{"formula": "CH3CH2CH2* dissociation to CH3CH2CH* + H* at the (10-15) surface of ruthenium", "xc": "r2SCAN+rVV10//rev-vdW-DF2", "remark": "the same calculation in rev-vdW-DF2 missed its lab check", "ETS − EIS, with the adsorbed reactant as initial state [eV]": 0.53}
{"formula": "SiHCl2* dissociation to SiHCl* + Cl* at the (321) surface of molybdenum", "xc": "optB88-vdW//rev-vdW-DF2", "remark": "the same calculation in rev-vdW-DF2 missed its lab check", "ETS − EIS, with the adsorbed reactant as initial state [eV]": 0.04}